{"compound": "NbSn2(001) surface", "space_group": "#70", "method": "r2SCAN meta-GGA", "work function [eV]": 4.34}
{"compound": "ZrTaSe4(001) surface", "space_group": "#10", "method": "r²SCAN+rVV10", "work function [eV]": 5.05}
{"compound": "ScIrAl", "space_group": "Pnma", "system": "(100) surface", "method": "r2SCAN meta-GGA", "work function [eV]": 3.16}
{"compound": "Pd4B", "space_group": "C2/c", "system": "(001) surface", "method": "r2SCAN meta-GGA", "work function [eV]": 5.00}
{"compound": "ScFeB4(041) surface", "space_group": "#55", "system": "no spin", "method": "r2SCAN meta-GGA", "work function [eV]": 4.52}
{"compound": "LaMg6Ge2(11-20) surface", "space_group": "#164", "method": "r2SCAN meta-GGA", "work function [eV]": 3.57}
{"compound": "WZn3(100) surface", "space_group": "#221", "method": "r2SCAN meta-GGA", "work function [eV]": 4.46}
{"compound": "Sc2Ir3Al", "space_group": "P-3m1", "system": "(11-20) surface", "method": "r2SCAN meta-GGA", "work function [eV]": 4.39}
{"compound": "trichromium dicarbide(011) surface", "space_group": "#63", "method": "r²SCAN+rVV10", "work function [eV]": 4.45}
{"compound": "CrNi27Si26", "space_group": "Pm-3m", "system": "(110) surface", "method": "r2SCAN meta-GGA", "work function [eV]": 4.75}
{"compound": "Rh5Ge3(041) surface", "space_group": "#55", "method": "r2SCAN meta-GGA", "work function [eV]": 4.81}
{"compound": "Y3Cu2Al7(11-20) surface", "space_group": "#166", "method": "r2SCAN meta-GGA", "work function [eV]": 4.06}
{"compound": "V3Ru4Si(11-23) surface", "space_group": "#166", "method": "r2SCAN meta-GGA", "work function [eV]": 4.23}
{"compound": "Nb2CuSi2(211) surface", "space_group": "#127", "method": "r2SCAN meta-GGA", "work function [eV]": 4.49}
{"compound": "Ti2ZnN MAX phase(10-10) surface", "method": "r²SCAN+rVV10", "work function [eV]": 3.59}
{"compound": "CuPdTe4(100) surface", "space_group": "#10", "method": "r²SCAN+rVV10", "work function [eV]": 5.05}
{"compound": "AgTe5(001) surface", "space_group": "#63", "method": "r2SCAN meta-GGA", "work function [eV]": 5.04}
{"compound": "MgNi2Si2(001) surface", "space_group": "#139", "system": "no spin", "method": "r2SCAN meta-GGA", "work function [eV]": 3.42}
{"compound": "TiSeCl(102) surface", "space_group": "#11", "method": "r²SCAN+rVV10", "work function [eV]": 5.07}
{"compound": "Ni2HfSb(10-10) surface", "space_group": "#194", "system": "no spin", "method": "r2SCAN meta-GGA", "work function [eV]": 4.85}
{"compound": "Tb2FeC4(010) surface", "space_group": "#72", "method": "r2SCAN meta-GGA", "work function [eV]": 2.31}
{"compound": "LaNi2Al5(100) surface", "space_group": "#71", "system": "no spin", "method": "r2SCAN meta-GGA", "work function [eV]": 4.35}
{"compound": "CaFe2O4-type NaRu2O4(100) surface", "method": "r2SCAN meta-GGA", "work function [eV]": 3.35}
{"compound": "Nb3SiC", "space_group": "Cmcm", "system": "(130) surface", "method": "r2SCAN meta-GGA", "work function [eV]": 4.33}